Formula & Symmetry & System & Method & Remark & Result & expt. \\
\hline
YCI & - & two-dimensional (2D) nanosheet & DFT (LDA) & - & D(E) averaged from about 0.2 eV below to about 0.2 eV above EF 0.282 states/eV per atom & - \\
tetragonal Hf₅CN₄ & I4/mmm & -4.5% uniaxial strain along [110] & DFT-PBE & - & D(E) averaged from about 0.2 eV below to about 0.2 eV above EF 0.262 states/eV per atom; strain energy Es 50.11 meV atom⁻¹; σ_uniaxial (tensile > 0) -32.31 GPa & - \\
Ag4CuInSn2 & Pm & -1% biaxial strain in the (010) plane & DFT-PBEsol & - & D(E) averaged from about 0.2 eV below to about 0.2 eV above EF 0.315 states/eV per atom; avg. in-plane stress (+ = tension) -0.927 GPa & - \\
monoclinic intermetallic NiFe & C2/m & +1.6% uniaxial strain along [001] & DFT-PBE & - & D(E) averaged from about 0.2 eV below to about 0.2 eV above EF 0.878 states/eV per atom; average vF 3.017 10⁵ m/s; spin polarization near the Fermi level -63.27 %; maximum local spin moment 2.635 μ_B; strain energy Es 2.034 meV atom⁻¹; σ_uniaxial (tensile > 0) 3.701 GPa & unstrained Fe0.5Ni0.5 (alloy, Fm-3m): ordered moment 2.54 μB (single crystal, for Fe, 300 K, disordered, neutron scattering) \\
NiPd & Pm-3m & - & DFT-PBEsol & - & D(E) averaged from about 0.2 eV below to about 0.2 eV above EF 1.473 states/eV per atom; average vF 2.837 10⁵ m/s; maximum local spin moment 0.805 μ_B & - \\
CdSnSe2 & P4mm & - & r²SCAN+rVV10 & - & D(E) averaged from about 0.2 eV below to about 0.2 eV above EF 0.149 states/eV per atom & - \\
Cu2ZrP2 & P-3m1 & +1.6% biaxial strain in the (0001) plane & DFT-PBEsol & - & D(E) averaged from about 0.2 eV below to about 0.2 eV above EF 0.136 states/eV per atom; strain energy Es 6.205 meV atom⁻¹; avg. in-plane stress (+ = tension) 4.215 GPa & - \\
cubic LaN (lanthanum nitride) & Fm-3m & on the lattice of TmN & DFT-r2SCAN & - & D(E) averaged from about 0.2 eV below to about 0.2 eV above EF 0.327 states/eV per atom & - \\
TaN & P63mc & - & DFT-PBEsol & - & D(E) averaged from about 0.2 eV below to about 0.2 eV above EF 0.207 states/eV per atom & - \\
rhombohedral intermetallic Cu₄PtNi₂Al & R-3m & - & WC & - & D(E) averaged from about 0.2 eV below to about 0.2 eV above EF 0.512 states/eV per atom & - \\
monoclinic Hf₃VAlSi₃ (hafnium vanadium aluminum silicide) & Pm & - & DFT-PBE & - & D(E) averaged from about 0.2 eV below to about 0.2 eV above EF 0.330 states/eV per atom & - \\
rhombohedral intermetallic Fe₂CoMn & R3m & on the lattice of Fe2CoPt & BLYP & - & D(E) averaged from about 0.2 eV below to about 0.2 eV above EF 1.134 states/eV per atom; average vF 2.567 10⁵ m/s; spin polarization near the Fermi level -29.85 %; maximum local spin moment 2.920 μ_B & - \\
Hf2PtCu & P4/mmm & - & LDA (VWN) & doubtful & D(E) averaged from about 0.2 eV below to about 0.2 eV above EF 0.767 states/eV per atom & - \\
tetragonal RuCoNiSi₆ (ruthenium cobalt nickel silicide) & I4mm & - & DFT-r2SCAN & - & D(E) averaged from about 0.2 eV below to about 0.2 eV above EF 0.350 states/eV per atom & - \\
rhombohedral NbSnO₄ (niobium tin oxide) & R-3m & - & DFT (LDA) & - & D(E) averaged from about 0.2 eV below to about 0.2 eV above EF 0.299 states/eV per atom & - \\
CoNiCu2 & P3m1 & - & DFT (LDA) & - & D(E) averaged from about 0.2 eV below to about 0.2 eV above EF 0.949 states/eV per atom; average vF 3.107 10⁵ m/s; spin polarization near the Fermi level -64.23 %; maximum local spin moment 1.695 μ_B & - \\
Hf4CrN5 & I4/m & - & DFT-PBEsol & - & D(E) averaged from about 0.2 eV below to about 0.2 eV above EF 0.374 states/eV per atom; spin polarization near the Fermi level 12.34 %; maximum local spin moment 1.993 μ_B & - \\
CsCl-type OsSi & - & +1.5% shear strain between [110] and [001] & DFT-PBEsol & doubtful & D(E) averaged from about 0.2 eV below to about 0.2 eV above EF 0.145 states/eV per atom & - \\
orthorhombic intermetallic TiIrCoNi & Pmmm & - & DFT-PBE & - & D(E) averaged from about 0.2 eV below to about 0.2 eV above EF 0.867 states/eV per atom; average vF 2.859 10⁵ m/s; spin polarization near the Fermi level -23.67 %; maximum local spin moment 0.979 μ_B & - \\
trigonal Sn₂S₂SeTe & P3m1 & - & PBE+D3 & - & D(E) averaged from about 0.2 eV below to about 0.2 eV above EF 0.241 states/eV per atom; G_VRH 13.91 GPa; VRH Young's modulus 36.01 GPa; elastic tensor component C11 79.31 GPa; elastic tensor component C12 37.20 GPa; elastic tensor component C13 14.72 GPa & - \\
tetragonal intermetallic Y₂PdInSn₄ & P4/mmm & +1.5% uniaxial strain along [110] & DFT-PBEsol & - & D(E) averaged from about 0.2 eV below to about 0.2 eV above EF 0.494 states/eV per atom; strain energy Es 1.063 meV atom⁻¹; σ_uniaxial (tensile > 0) 0.996 GPa & - \\
rhombohedral intermetallic AgIn & R-3m & - & revPBE & - & D(E) averaged from about 0.2 eV below to about 0.2 eV above EF 0.334 states/eV per atom & - \\
orthorhombic intermetallic ZnAg₃ & Cmmm & on the lattice of AuAg3 & DFT-PBEsol & doubtful & D(E) averaged from about 0.2 eV below to about 0.2 eV above EF 0.307 states/eV per atom; average vF 9.767 10⁵ m/s & - \\
hexagonal NbS₂ (niobium sulfide) & P6₃/mmc & - & LDA (VWN) & - & D(E) averaged from about 0.2 eV below to about 0.2 eV above EF 0.853 states/eV per atom & - \\